With DFT-r2SCAN, we obtain for Y$_2$Pt$_3$CuGa$_4$ in P$\bar{4}$m2 an electronic density of states at the Fermi level N(E$_F$) of 0.52 per eV per atom.